Computed values

indium gallium oxide (amorphous, 1 In per 1 Ga), O atom (bonded to 3 Ga; 2.43 Å from the defect) at interstitial H (charge +1; as a hydroxyl; nearest metals Ga at 2.5 Å, In at 2.6 Å, Ga at 2.6 Å, Ga at 2.7 Å and In at 2.8 Å) / LAK on r2SCAN geometries (remark: such values missed their lab check; a learned potential made the glass; includes a lasting rearrangement of the glass) / ¹⁷O NMR quadrupolar coupling parameter C_Q 5.87 MHz
TiN(001)/monoclinic HfO<sub>2</sub>(010)/TiN(001) capacitor with excess oxygen (7.5 atoms/nm²), O atom (bonded to 2 Ti at 1.92 to 2.11 Å and 1 Hf at 2.07 Å; 2.9 Å from the defect's centre; 1.8 Å into the monoclinic HfO2(010) from the electrode's outer plane) at N on O's site (1.5 Å into the monoclinic HfO2(010) from the electrode's outer plane) in a stack / LAK ΔSCF on r2SCAN geometries (remark: atoms' shifts narrowly missed their lab check; one small model of the interface; includes a wider rearrangement of the stack; the oxide's binding energies are probably too high) / O 1s core-electron binding energy (CEBE) from the Fermi level, with one-line calibration to experiment 529.40 eV
gallium zinc oxide (amorphous, 1 Ga per 1 Zn), O atom (neighbours Ga at 1.77 Å (which has 4 O), Zn at 1.97 Å (3 O), Zn at 2.01 Å (5 O); 2.84 Å from the defect) at interstitial H (charge -1; as H on metal; nearest metals Zn at 1.7 Å, Zn at 1.7 Å, Zn at 3.2 Å, Ga at 3.3 Å and Ga at 3.3 Å) / r²SCAN (remark: such values missed their lab check; a learned potential made the glass; usually not the lowest form at this charge; the sign means little, as η is near 1) / ¹⁷O NMR quadrupolar coupling parameter C_Q -3.33 MHz / asymmetry η<sub>Q</sub> of the quadrupole coupling tensor 0.96
(0001)-oriented wurtzite-type Al<sub>0.75</sub>Y<sub>0.25</sub>N between B-terminated ZrB<sub>2</sub>(0001) electrodes at zero bias, film of 8 cation planes, ordered alloy, rarer cation arranged in zigzag chains, ZrB<sub>2</sub> in the AlB<sub>2</sub> structure strained in-plane to the film, abrupt interfaces and a single domain, plane 1 at the interface P points away from / r2SCAN+rVV10 (remark: not checked against measurements; the electrode is strained by up to 5.6%) / out-of-plane polar offset Δz(cation–anion) at cation plane 7 0.59 angstrom / out-of-plane polar offset Δz(cation–anion) at cation plane 8 0.61 angstrom
β-Si<sub>3</sub>N<sub>4</sub>(0001) surface terminated with 6.0 NH<sub>2</sub> and 6.0 NH per nm², band of the less bonded N-H stretch of hydrogen-bonded NH2 bonded to Hf and Si (one mode per cell) at the reacting site before the step N-HfCl2(NH2)* + NH3 → N-HfCl(NH2)2* + HCl (earlier: HfCl4 binds at N-H and loses Cl as HCl, then NH3 replaces the grafted group's Cl with NH2, releasing HCl), 1.5 nm² per periodic cell / GGA-PBEsol (remark: not checked against measurements; rough, from few k-points) / IR intensity per cell summed over both in-plane directions 200 km/mol
a-In–Ga–Zn–O with cation ratio In:Ga:Zn = 2:3:1, Zn atom (neighbours O at 1.87, 1.93 and 1.99 Å; nearest metal Ga at 3.06 Å; 2.1 Å from the defect) at an O vacancy with one H 3.0 Å away (charge 0; as H on metal; the missing O was bonded to 2 Ga and 1 Zn; the metals nearest to the vacant site are Zn at 2.1 Å, In at 2.1 Å, In at 2.5 Å, Ga at 3.2 Å and Ga at 3.6 Å) / HSE06 on r2SCAN geometries (remark: not checked against measurements; a learned potential made the glass; the isotropic part lacks core polarization; this form is never the stable one in HSE06) / isotropic HFCC of ⁶⁷Zn 25.0 MHz / principal ⁶⁷Zn hyperfine coupling constant of smallest magnitude 20.0 MHz / intermediate-magnitude principal value of the ⁶⁷Zn hyperfine tensor 23.2 MHz / largest-magnitude principal value of the ⁶⁷Zn hyperfine tensor 31.6 MHz
amorphous Ga<sub>2</sub>O<sub>3</sub>, O vacancy (charge +1; the missing O was bonded to 3 Ga; nearest metals Ga at 1.9 Å, Ga at 2.4 Å, Ga at 3.0 Å, Ga at 3.2 Å and Ga at 3.7 Å) / HSE06 (remark: not checked against measurements; a learned potential made the glass) / energy above the average of the two neighbouring charge states (positive values indicate a form that is never stable) 1.08 eV
SiO2 on Si0.75Ge0.25(001) strained to Si, Si dangling bond (backed by two Si and one Ge, a centre of the Pb family) with added Br near the interface, 0.9 Å into the Si0.75Ge0.25 from interface 1 / HSE06 (remark: one site in one model; the site was built around H, so may be tight; a lower structure may be missing; not checked against measurements) / E<sub>b</sub>(Br) at constant q = 0 (vs. free Br atom, E<sub>b</sub> > 0 means bound) 3.12 eV / binding energy relative to an isolated Br atom (positive if bound) with the Fermi level at the valence band maximum of Si<sub>0.75</sub>Ge<sub>0.25</sub> 3.12 eV / energy released on binding a free Br atom with the Fermi level in the middle of the Si<sub>0.75</sub>Ge<sub>0.25</sub> band gap 3.12 eV / Br removal energy referenced to the free atom at E<sub>F</sub> = E<sub>v</sub> + E<sub>g</sub> of Si<sub>0.75</sub>Ge<sub>0.25</sub> (positive if bound) 2.77 eV
Si substituting for Cu at the Σ5 (310)[001] symmetric tilt grain boundary in θ-CuAl2, GB solute coverage = 1.1 atoms nm⁻² / r2SCAN + Landauer transport (remark: this method missed its lab check on pure metals' clean boundaries; may include another fault beside the boundary; the solute hardly binds there; the solute's site lies off the boundary plane; may not be converged) / additional specific resistance due to the solute 0.067 fΩ m² / ASR (area-specific resistance) 0.570 fΩ m² / average electron reflection coefficient 34.5 % / Landauer–Büttiker conductance per unit area 0.6064 ×10¹⁵ S/m²
N_O defect in a-In-Zn-O (In/Zn = 5/1), In–O bond distances of 2.04, 2.07 and 2.11 Å at this oxygen site before the defect is introduced / HISS (remark: a learned potential made the glass; not checked against measurements, and a related check on crystals missed; one site in one model; includes a lasting rearrangement of the glass) / ΔE for filling V_O with ½N<sub>2</sub> (q = 0 → -1, E<sub>F</sub> = E<sub>CBM</sub>, negative if favorable) 1.33 eV / ΔE for filling V_O with ½N<sub>2</sub> (q = +2 → -1, E<sub>F</sub> = E<sub>CBM</sub>, negative if favorable) 0.88 eV
Si–O bond cleavage in SiF<sub>3</sub>-OB(OH)<sub>2</sub> (a borosilicate glass cluster model) by HF<sub>2</sub>⁻ in aqueous solution, 3 additional explicit H₂O, etchant at 1 mol L⁻¹, associative reaction path / ωB97M-V/C-PCM//B3LYP-D4 (remark: this method missed its lab check) / G(INT2, adduct) − G(separated reactants) at 25 °C -24.0 kJ mol⁻¹
pristine (110) face of NiAl, ordered monolayer of the phosphonic acid C8H19O3P (R-PO(OH)2 → RPO3H* + ½ H2, R = octyl), coverage 4.33 molecules nm⁻², 1 per surface cell / optB88-vdW on rev-vdW-DF2 geometries (remark: not checked against measurements) / average reaction energy per adsorbate (uncoated surface and gas as reference, negative = favourable) -3.39 eV